Crystal	Symmetry	System	Theory	Result
KBiHf2O6	Fm-3m, no. 225	-	r²SCAN	formation energy -2.82 eV per atom
Fe4Pt3Pd	Cmmm	+1% biaxial strain in the (010) plane	PBE	lattice constant a 5.501 Å; lattice constant b 10.82 Å; lattice constant c 3.803 Å; density 13.43 g/cm³; mean distance to the nearest neighbour 2.697 Å; shortest distance from Pd to its first shell of neighbours 2.700 Å